DFT results

Zn2PN3 (Cmc21); DFT-r2SCAN; net spin moment: 0.00 μ_B/atom